First-principles data

compound, symmetry, case, theory, remark, result
ordered Hf₀.₅Zr₀.₅O₂, "Pc, #7", "complex of a substitutional tungsten impurity at the hafnium site and a substitutional carbon impurity at the oxygen site (WHf–CO), polar orthorhombic phase, Hf and Zr in alternate (001) planes, charge 0, on the O site with 2 Hf at 2.04 to 2.13 Å and 1 Zr at 2.17 Å, atom: W with 1 C at 1.78 Å and 6 O at 2.03 to 2.44 Å, part of the defect", r2SCAN, -, net Bader charge on W in the ground state 2.44 e
CuAl2, I4/mcm, "W-O pair (W on Al's site and interstitial O), θ phase structure, 96-site supercell, 3.90 Å apart, sharing no host neighbours, O beside 4 Al", r2SCAN, leaves out electrons at density maxima between the atoms, Bader charge on W -1.03 e; Bader charge on O -1.84 e